{"compound": "Ti6Zn5In", "space_group": "Immm", "method": "r²SCAN", "Ti 3d orbital occupancy per atom": 3.1, "mean energy of the filled titanium 3d states measured from the Fermi level [eV]": -1.49, "Zn 3d orbital occupancy per atom": 9.9, "mean energy of the filled zinc 3d states measured from the Fermi level [eV]": -7.25, "In 5s orbital occupancy per atom": 1.3, "mean energy of the filled indium 5s states measured from the Fermi level [eV]": -6.39}
{"compound": "Sr₈GaRh₃O₁₆", "space_group": "I-42m, tetragonal", "method": "r²SCAN", "O 2p orbital occupancy per atom": 5.1, "mean energy of the filled oxygen 2p states measured from the Fermi level [eV]": -2.77}
{"compound": "Sc2AuGe", "space_group": "P21/m", "method": "r²SCAN", "Ge 4p orbital occupancy per atom": 3.5, "mean energy of the filled germanium 4p states measured from the Fermi level [eV]": -2.66}
{"compound": "MgTi₄", "space_group": "Immm, orthorhombic", "method": "r²SCAN", "Ti 3d orbital occupancy per atom": 3.0, "mean energy of the filled titanium 3d states measured from the Fermi level [eV]": -1.10}
{"compound": "La₄Mg₇Sn₆", "space_group": "C2/m, monoclinic", "method": "r²SCAN", "La 5d orbital occupancy per atom": 2.3, "mean energy of the filled lanthanum 5d states measured from the Fermi level [eV]": -2.09, "La 4f orbital occupancy per atom": 0.1, "mean energy of the filled lanthanum 4f states measured from the Fermi level [eV]": -1.41, "Sn 5s orbital occupancy per atom": 1.5, "mean energy of the filled tin 5s states measured from the Fermi level [eV]": -7.66}
{"compound": "Ni₄GaGe₃", "space_group": "Pmc2₁, orthorhombic", "method": "r²SCAN", "Ge 4s orbital occupancy per atom": 1.5, "mean energy of the filled germanium 4s states measured from the Fermi level [eV]": -9.32, "Ge 4p orbital occupancy per atom": 2.9, "mean energy of the filled germanium 4p states measured from the Fermi level [eV]": -4.32}
{"compound": "CoVO₄", "space_group": "Cmcm, orthorhombic", "method": "r2SCAN+U", "Co 3d orbital occupancy per atom": 7.1, "centre of gravity of the occupied Co 3d states with respect to the top of the valence band [eV]": -2.28, "V 3d orbital occupancy per atom": 2.9, "centre of gravity of the occupied V 3d states with respect to the top of the valence band [eV]": -3.49, "O 2p orbital occupancy per atom": 4.8, "centre of gravity of the occupied O 2p states with respect to the top of the valence band [eV]": -3.01}
{"compound": "Co2Pt", "space_group": "C2/m", "method": "r²SCAN", "Co 3d orbital occupancy per atom": 7.7, "mean energy of the filled cobalt 3d states measured from the Fermi level [eV]": -3.12, "Pt 5d orbital occupancy per atom": 9.0, "mean energy of the filled platinum 5d states measured from the Fermi level [eV]": -3.85}
{"compound": "Cd(NH₃)₂I₂", "space_group": "C2/m, monoclinic", "method": "r2SCAN+rVV10", "I 5p orbital occupancy per atom": 5.7, "centre of gravity of the occupied I 5p states with respect to the top of the valence band [eV]": -0.96}
{"compound": "Li4BeO3", "space_group": "Cc", "method": "r²SCAN", "O 2p orbital occupancy per atom": 5.3, "centre of gravity of the occupied O 2p states with respect to the top of the valence band [eV]": -1.49}
{"compound": "VNiSi", "space_group": "P2₁/m, monoclinic", "method": "r²SCAN", "V 3d orbital occupancy per atom": 4.0, "mean energy of the filled vanadium 3d states measured from the Fermi level [eV]": -1.99, "Ni 3d orbital occupancy per atom": 8.8, "mean energy of the filled nickel 3d states measured from the Fermi level [eV]": -2.78, "Si 3p orbital occupancy per atom": 3.2, "mean energy of the filled silicon 3p states measured from the Fermi level [eV]": -4.13}
{"compound": "LuNiAl₄", "space_group": "Cmcm, orthorhombic", "method": "r²SCAN", "Al 3p orbital occupancy per atom": 2.2, "mean energy of the filled aluminum 3p states measured from the Fermi level [eV]": -3.72}
{"compound": "CaAu₂Zn₃", "space_group": "P6/mmm, hexagonal", "method": "r²SCAN", "Au 5d orbital occupancy per atom": 9.8, "mean energy of the filled gold 5d states measured from the Fermi level [eV]": -5.17, "Zn 3d orbital occupancy per atom": 10, "mean energy of the filled zinc 3d states measured from the Fermi level [eV]": -7.62}
{"compound": "Ti2MnCo3", "space_group": "P-3m1", "method": "r²SCAN", "Ti 3d orbital occupancy per atom": 2.9, "mean energy of the filled titanium 3d states measured from the Fermi level [eV]": -2.40, "Mn 3d orbital occupancy per atom": 5.7, "mean energy of the filled manganese 3d states measured from the Fermi level [eV]": -2.60, "Co 3d orbital occupancy per atom": 7.8, "mean energy of the filled cobalt 3d states measured from the Fermi level [eV]": -2.39}
{"compound": "La₂SiO₄Se", "space_group": "Pbcm, orthorhombic", "method": "r²SCAN", "O 2p orbital occupancy per atom": 4.9, "centre of gravity of the occupied O 2p states with respect to the top of the valence band [eV]": -4.52, "Se 4p orbital occupancy per atom": 4.7, "centre of gravity of the occupied Se 4p states with respect to the top of the valence band [eV]": -1.30}
{"compound": "C₁₂H₁₃BF₂O₄", "space_group": "P-1, triclinic", "method": "r2SCAN+rVV10", "O 2p orbital occupancy per atom": 4.4, "centre of gravity of the occupied O 2p states with respect to the top of the valence band [eV]": -5.05, "F 2p orbital occupancy per atom": 5.5, "centre of gravity of the occupied F 2p states with respect to the top of the valence band [eV]": -4.81}
{"compound": "MgMn5Se6", "space_group": "C2/m", "method": "r²SCAN", "Mn 3d orbital occupancy per atom": 5.3, "centre of gravity of the occupied Mn 3d states with respect to the top of the valence band [eV]": -3.05, "Se 4p orbital occupancy per atom": 5.2, "centre of gravity of the occupied Se 4p states with respect to the top of the valence band [eV]": -3.09}
{"compound": "Cu₂Mo(NH₃)₄(CN)₈", "space_group": "Fdd2, orthorhombic", "method": "r2SCAN+rVV10", "N 2p orbital occupancy per atom": 3.9, "centre of gravity of the occupied N 2p states with respect to the top of the valence band [eV]": -4.98, "H 1s orbital occupancy per atom": 0.4, "centre of gravity of the occupied H 1s states with respect to the top of the valence band [eV]": -7.64}
{"compound": "NbCrB4", "space_group": "Immm", "method": "r²SCAN", "Nb 4d orbital occupancy per atom": 4.1, "mean energy of the filled niobium 4d states measured from the Fermi level [eV]": -4.46, "Cr 3d orbital occupancy per atom": 5.0, "mean energy of the filled chromium 3d states measured from the Fermi level [eV]": -2.55, "B 2p orbital occupancy per atom": 2.5, "mean energy of the filled boron 2p states measured from the Fermi level [eV]": -5.78}
{"compound": "ScNiRhSi2", "space_group": "I-4m2", "method": "r²SCAN", "Si 3p orbital occupancy per atom": 3.0, "mean energy of the filled silicon 3p states measured from the Fermi level [eV]": -4.15}
{"compound": "YRu₂Al₁₀", "space_group": "Cmcm, orthorhombic", "method": "r²SCAN", "Y 4d orbital occupancy per atom": 2.2, "mean energy of the filled yttrium 4d states measured from the Fermi level [eV]": -2.52, "Ru 4d orbital occupancy per atom": 7.7, "mean energy of the filled ruthenium 4d states measured from the Fermi level [eV]": -2.74, "Al 3p orbital occupancy per atom": 2.1, "mean energy of the filled aluminum 3p states measured from the Fermi level [eV]": -3.97}
{"compound": "KPdHfF₇", "space_group": "Pnna, orthorhombic", "method": "r²SCAN", "K 3p orbital occupancy per atom": 6.0, "centre of gravity of the occupied K 3p states with respect to the top of the valence band [eV]": -10.97, "Pd 4d orbital occupancy per atom": 8.3, "centre of gravity of the occupied Pd 4d states with respect to the top of the valence band [eV]": -1.45, "Hf 5d orbital occupancy per atom": 1.4, "centre of gravity of the occupied Hf 5d states with respect to the top of the valence band [eV]": -4.61}
{"compound": "La₂Pd₆B", "space_group": "R-3m, rhombohedral", "method": "r²SCAN", "B 2p orbital occupancy per atom": 2.5, "mean energy of the filled boron 2p states measured from the Fermi level [eV]": -4.16}
{"compound": "C₈H₉BCuF₆N₄", "space_group": "P4/nbm, tetragonal", "method": "r2SCAN+rVV10", "Cu 3d orbital occupancy per atom": 9.2, "centre of gravity of the occupied Cu 3d states with respect to the top of the valence band [eV]": -2.38, "B 2p orbital occupancy per atom": 0.8, "centre of gravity of the occupied B 2p states with respect to the top of the valence band [eV]": -6.75, "C 2p orbital occupancy per atom": 2.4, "centre of gravity of the occupied C 2p states with respect to the top of the valence band [eV]": -5.81}